We ran PBEsol+DMFT on BaLaMn₂S₅ (barium lanthanum manganese sulfide) in #123 (+1.5% isotropic strain within the (001) plane) and found that its largest lasting magnetic moment of any d shell in the paramagnetic regime is 3.912 μ_B and its maximum equal-time d-shell moment is 4.032 μ_B. When Ba₂ReNiO₆ (barium rhenium nickel oxide) in #225 (in the unit cell of Ba₂UNiO₆) is calculated with DFT-PBEsol, the nearest-neighbor distance averaged over all atoms is 2.150 Å and the mean bond length between the Re site and its 6 nearest neighbours is 1.923 Å. When SrBi₂S₄ (strontium bismuth sulfide) in #63 is calculated with DFT (LDA) (remark: doubtful: it includes the strain energy of another functional's geometry), the formation energy from the elements is -1.0 eV/atom. When Sr₂CdGeN in #11 is calculated with HSE12s, the DOS within ~0.2 eV of E_F is 0.383 states/eV per atom. We ran MS1 on Pb8SSe7 in P-6m2 and found that its directionally averaged hole effective mass (harmonic mean) is 0.242 mₑ. We ran LDA (VWN) on PdNb₂Se₆ (palladium niobium selenide) in #12 and found that its calculated band gap is 0.0 eV. When PtLi₇ intermetallic in #225 (in the unit cell of PtAg₇) is calculated with DFT-r2SCAN, the calculated band gap is 0.0 eV. When Mo₂RuNiSi₂ (molybdenum ruthenium nickel silicide) in #46 is calculated with MACE-MPA-0 (machine-learned potential), the formation energy from the elements is -0.1 eV/atom. When LaLuO₃ (lanthanum lutetium oxide) in #156 (-1.6% isotropic strain within the (112̄0) plane) is calculated with HSE06@PBE, the calculated band gap is 5.9 eV. In the lab, unstrained LaLuO3 (perovskite, Pnma) shows an optical gap of 5.6 eV. We ran HSE06+D3 on C₅FeO₅ in #15 and found that its calculated band gap is 4.9 eV. We ran DFT-r2SCAN on Nb₃VAs₄Te₄ in #5 and found that its mean atomic volume is 21 Å³/atom. We ran PET-OMat-S (machine-learned potential) on FeMoSe₄ (iron molybdenum selenide) in #13 (remark: without LO-TO splitting) and found that its highest phonon wavenumber at q = 0 (without LO–TO splitting) is 287 cm-1.